[r2SCAN] Y6AsBi5 (#12): crystal density = 7.533 g/cm³, mean nearest-neighbor separation = 3.049 Å, length of lattice vector a = 7.649 Å, unit-cell parameter b = 13.23 Å, unit cell dimension c = 7.640 Å, ∠(a, c) of the conventional cell = 109.5 °